Q: What does PBEsol give for the (11-20) facet of Al3CuNi (space group P3m1) (4.1 Å film)?
A: The near-Fermi-level density of states (DOS, window half-width ≈ 0.2 eV) is 0.481 states/eV per atom.

Task: estimate the LDA result for the neutral v_Al defect (site 1 of 2) in Al2GaP3 (space group P3m1) (24-atom cell).
Answer: net magnetic moment of the simulation cell (spin only) 1.062 μB and largest local spin magnetic moment μ_spin 0.315 μB